Calculated properties

With r2SCAN+rVV10, we obtain for the (130) surface plane of orthorhombic LaAcO$_2$Te (space group No. 59) an IP of 3.62 eV.
With DFT-r2SCAN, we obtain for the (010) surface of RbSbF4 (space group Ama2) an IP of 6.45 eV.
With DFT-r2SCAN, we obtain for the (100) surface of AgGaOS (space group P21/c) an IP of 5.15 eV.
Calculations on the (201) surface plane of monoclinic Hg$_2$Ge$_2$AsP$_3$ (space group No. 5) with DFT-r2SCAN yield an IP of 5.10 eV.
Calculations on Bi1 K1 P2 S6 (10-1) (space group P2_1, #4) with DFT-r2SCAN yield an IP of 6.08 eV.
Calculations on the (001) surface plane of triclinic K$_5$CuO$_4$ (space group No. 2) with r2SCAN+U yield an IP of 2.07 eV.
With DFT-r2SCAN, we obtain for the (10$\bar{1}$4) surface plane of rhombohedral LaNdAl$_2$O$_6$ (space group No. 155) (remark: 4f levels left out) an IP of 6.49 eV.
With DFT-r2SCAN, we obtain for the (010) surface plane of orthorhombic PON (space group No. 29) an IP of 10.38 eV.
With DFT-r2SCAN, we obtain for the (112) surface plane of tetragonal Zn$_2$SeS (space group No. 115) an IP of 6.10 eV.
Calculations on the (010) surface plane of orthorhombic ZnBe$_2$O$_3$ (space group No. 36) with DFT-r2SCAN yield an IP of 6.74 eV.
Calculations on the (110) surface of CuAlTe2 (space group I-42d) with r2SCAN+rVV10 yield an IP of 5.20 eV.
Calculations on the (10$\bar{1}$4) surface plane of rhombohedral CaVO$_2$ (space group No. 166) with DFT-r2SCAN yield an IP of 1.52 eV.
Calculations on the (100) surface plane of wurtzite-derived Mg$_2$SbN$_3$ with DFT-r2SCAN yield an IP of 5.06 eV.
With r2SCAN+rVV10, we obtain for the (010) surface of AcMgSb2 (space group Pbcm) an IP of 3.89 eV.
With DFT-r2SCAN, we obtain for the (10$\bar{1}$2) surface plane of alarsite (AlAsO$_4$) an IP of 8.16 eV.
Calculations on the (11$\bar{2}$0) surface plane of hexagonal BeTe (space group No. 186) with DFT-r2SCAN yield an IP of 5.59 eV.
Calculations on the (01$\bar{1}$2) surface plane of trigonal Co$_4$Al$_2$O$_9$ (space group No. 165) (NM calculation) with DFT-r2SCAN yield an IP of 5.65 eV.
Calculations on the (001) surface plane of monoclinic MgAs$_2$Se$_4$ (space group No. 12) with DFT-r2SCAN yield an IP of 5.47 eV.
Calculations on the (100) surface of InSbS3 (space group Pnma) with r2SCAN+rVV10 yield an IP of 6.12 eV.
With DFT-r2SCAN, we obtain for the (100) surface of LuGaO3 (space group P21/c) an IP of 7.39 eV.
Calculations on the (010) surface of Li3MgGeP3 (space group Cm) with DFT-r2SCAN yield an IP of 4.91 eV.
Calculations on the (010) surface of WOF6 (space group Cm) with r2SCAN+U+rVV10 yield an IP of 9.10 eV.
With r2SCAN+U, we obtain for the (0001) surface plane of rhombohedral LiCr(CO$_3$)$_2$ (space group No. 148) an IP of 5.91 eV.
With DFT-r2SCAN, we obtain for the (001) surface plane of monoclinic NaTaNb$_2$O$_5$F$_6$ (space group No. 15) an IP of 7.09 eV.
With r2SCAN+rVV10, we obtain for the (10$\bar{1}$) surface plane of monoclinic Na$_2$SnGeI$_3$Br$_3$ (space group No. 11) an IP of 6.10 eV.
With DFT-r2SCAN, we obtain for the (001) surface plane of tetragonal AcHO (space group No. 129) an IP of 5.21 eV.
Calculations on the (110) surface plane of orthorhombic InAl$_2$Sb$_3$ (space group No. 36) with r2SCAN+rVV10 yield an IP of 5.02 eV.
With r2SCAN+rVV10, we obtain for the (0001) surface plane of trigonal Li$_2$CeP$_2$ (space group No. 164) an IP of 3.84 eV.
With r2SCAN+rVV10, we obtain for the (100) surface plane of monoclinic HgZn$_4$Te$_5$ (space group No. 4) an IP of 5.38 eV.
With r2SCAN+rVV10, we obtain for the (11-1) surface of KMg2BiSe (space group P2/m) an IP of 3.91 eV.
With DFT-r2SCAN, we obtain for the (0001) surface plane of rhombohedral Pd$_3$GeO$_8$ (space group No. 166) an IP of 6.97 eV.
With DFT-r2SCAN, we obtain for the (111) surface plane of cubic Cs$_2$KFeF$_6$ (space group No. 225) an IP of 4.52 eV.